r2SCAN run on hexagonal GaN (P63mc, no. 186), Mg interstitial at a perfect basal screw dislocation, Burgers vector 1/3⟨11-20⟩, line along ⟨11-20⟩, core structure: shuffle set, in the middle of a six-membered ring, one defect per 12.7 Å of line finished: distance between magnesium and its closest atom in the bulk, charge +2 = 2.03 Å, Löwdin charge of Mg in the bulk, charge state +2 = 1.74 e